r2SCAN+SOC predicts that Ti5Pb (space group Cmmm) has a cell volume per atom of 18.2 Å³ per atom.
DFT-PBEsol gives Sc$_{4}$RuFe (space group #97) (at a pressure of 4 GPa) an electronic density of states near the Fermi level (within about 0.2 eV) of 0.850 states/eV per atom, a shear modulus (VRH average) of 31.57 GPa, a polycrystalline Young's modulus (Hill) of 86.65 GPa, an elastic stiffness coefficient c$_{11}$ of 166.2 GPa, an elastic stiffness coefficient c$_{12}$ of 99.51 GPa and an elastic stiffness coefficient c$_{13}$ of 74.81 GPa.